Calculated properties

Q: What does DFT (PBEsol) give for aluminum-doped ZrO2 in the polar Pca2_1 phase, Al on 12.5% of cation sites with compensating V_O on 3.12% of O sites ((111)-oriented film at +2% epitaxial strain, biaxial, one Zr28Al4O62 special quasirandom structure, uniform switching through the Pbcm phase, oxygen ions passing through the cation planes) (remark: the same calculation in r2SCAN+rVV10 missed its lab check; the polar phase is strongly distorted; real films switch at far lower fields)?
A: The intrinsic coercive field from max. dE/dP along the path, forward switching is 16.8 MV/cm and the intrinsic coercive field for backward switching, from the steepest slope of the energy path is 11.4 MV/cm.

Q: What does DFT (PBEsol) give for magnesium-doped Hf0.5Zr0.5O2 in the polar Pca2_1 phase, Mg on 6.25% of cation sites with compensating V_O on 3.12% of O sites ((111) epitaxial film, biaxial strain of 0%, alloy modelled by one Hf15Zr15Mg2O62 SQS, spatially uniform switching via a tetragonal structure) (remark: the same calculation in r2SCAN+rVV10 missed its lab check; the tetragonal structure is distorted; real films switch at far lower fields)?
A: The intrinsic coercive field from max. dE/dP along the path, forward switching is 9.9 MV/cm and the intrinsic coercive field for backward switching, from the steepest slope of the energy path is 8.8 MV/cm.

Q: What does DFT (LDA) give for HfO2 in the polar orthorhombic (Pca2₁) phase with anion-site N (3.12%) and compensating vacancies on 1.56% of the O sites ((111) film, biaxial strain of +2%, Hf32O61N2 cell, uniform switching where the spacer layers take over the polar role and vice versa) (remark: the same calculation in r2SCAN+rVV10 missed its lab check; another path to the same state is lower; real films switch at far lower fields)?
A: The intrinsic coercive field from max. dE/dP along the path, forward switching is 19.2 MV/cm and the intrinsic coercive field for backward switching, from the steepest slope of the energy path is 17.3 MV/cm.

Task: estimate the DFT (PBEsol) result for cerium-doped HfO2 in the polar Pca2_1 phase, Ce on 6.25% of cation sites ((001)-oriented film at +3% epitaxial strain, biaxial, one Hf30Ce2O64 special quasirandom structure, uniform switching through the Pbcm phase, oxygen ions passing through the cation planes) (remark: the same calculation in r2SCAN+rVV10 missed its lab check; real films switch at far lower fields).
Answer: intrinsic coercive field from max. dE/dP along the path, forward switching 15.8 MV/cm and intrinsic coercive field for backward switching, from the steepest slope of the energy path 15.9 MV/cm

Q: What does r²SCAN+rVV10 give for Ge-substituted wurtzite ZnO (cation-site fraction 4.17%) with compensating cation vacancies (cation-site fraction 4.17%) (zero stress, one Zn44Ge2O48 SQS supercell, coherent switching path through the planar layered-hexagonal structure) (remark: this method missed its lab check; real films switch at far lower fields)?
A: The intrinsic coercive field from max. dE/dP along the path, forward switching is 14.4 MV/cm and the intrinsic coercive field for backward switching, from the steepest slope of the energy path is 14.4 MV/cm.

Q: What does DFT (r2SCAN) give for praseodymium-doped ZrO2 in the polar Pca2_1 phase, Pr on 6.25% of cation sites with compensating V_O on 1.56% of O sites (stress-free boundary conditions, one quasirandom Zr30Pr2O63 simulation cell, whole-cell polarization switching that swaps polar and spacer layers) (remark: the same calculation in r2SCAN+rVV10 missed its lab check; real films switch at far lower fields)?
A: The intrinsic coercive field from max. dE/dP along the path, forward switching is 7.7 MV/cm and the intrinsic coercive field for backward switching, from the steepest slope of the energy path is 3.5 MV/cm.

Q: What does DFT (LDA) give for wurtzite GaN with 8.33% Li and 16.7% Zr on the cation sublattice (zero stress, one Ga36Zr8Li4N48 SQS supercell, coherent switching path through the planar layered-hexagonal structure) (remark: the same calculation in r2SCAN+rVV10 missed its lab check; real films switch at far lower fields)?
A: The intrinsic coercive field from max. dE/dP along the path, forward switching is 21.7 MV/cm and the intrinsic coercive field for backward switching, from the steepest slope of the energy path is 23.9 MV/cm.

Q: What does r²SCAN+rVV10 give for strontium-doped Hf0.5Zr0.5O2 in the polar Pca2_1 phase, Sr on 3.12% of cation sites with compensating V_O on 1.56% of O sites ((111)-oriented film at -2% epitaxial strain, biaxial, one Zr16Hf15SrO63 special quasirandom structure, uniform switching through the Pbcm phase, oxygen ions passing through the cation planes) (remark: this method missed its lab check; real films switch at far lower fields)?
A: The intrinsic coercive field from max. dE/dP along the path, forward switching is 15.9 MV/cm and the intrinsic coercive field for backward switching, from the steepest slope of the energy path is 18.6 MV/cm.